Simulation summary

1. hydroxylated monoclinic HfO₂(-111) surface (2.3 terminal OH/nm², 2.3 bridging OH/nm²), Hf atom (in Cl3Hf; bonded to 3 Cl, and to 3 O of the surface) of reacted HfCl4 (split into Cl3Hf (on Hf and O) and Cl (on Hf)), surface coverage 0.76 nm⁻²: PBEsol ΔSCF on r2SCAN+rVV10 geometries (remark: its lab check passed, but had no case like this; other products may be lower; less sure for a transition metal in a compound) Hf 4f7/2 binding energy shift relative to the substrate peak 0.55 eV